Calculations on the reaction Si-O-H* + SiH3(NiPr2) → Si-O-SiH3* + HNiPr2 (next cycle's ligand exchange; following O-H* + SiCl4 → O-SiCl3* + HCl and then O-SiCl3* + H2O → O-SiCl2(OH)* + HCl and then O-SiCl2(OH)* + H2O → O-SiCl(OH)2* + HCl and then O-SiCl(OH)2* + H2O → O-Si(OH)3* + HCl; the grafted Si is bonded to one O of the surface) on α-cristobalite SiO2(101) with a single-silanol density of 4.9 nm⁻² (cell area 1.63 nm²) with r2SCAN+rVV10 yield a d(Si–O) of the new bond in the product of 1.64 angstrom and a d(H–O) of the new bond in the product of 0.96 angstrom.